Calculated properties

formula & space group & system & method & hole eff. mass (directional harmonic avg.) [mₑ] \\
\hline
LiHTe & Pmc2$_1$ & - & LAK & 0.636 \\
Pb2Bi2S3Po2 & P-3m1 & - & r2SCAN+rVV10 & 0.135 \\
Na4UO5 & I4/m & - & DFT (LDA) & 2.981 \\
Ga$_4$AlNP$_4$ & P1 & (001) biaxial strain, ε = -1.6% & AK13 & 0.449 \\